Computed values

Q: What does DFT (r2SCAN) give for a beryllium-on-tin substitution in zinc tin oxide (Zn₂SnO₄) (space group P4₁22) (remark: this charge state isn't settled)?
A: The local moment on the Be atom (charge +1, in its PAW sphere) is -0.01 μB and the local moment on the Be atom (charge -1, in its PAW sphere) is 0.00 μB.